Calculated properties

AgSi2P3 (space group Cmc21) was studied in HSE06+D3, where its calculated bandgap energy equals 1.8 eV.
A (100) slab of NO2F (space group #15) was studied in r2SCAN+rVV10, where its E_surf equals 0.1 J/m².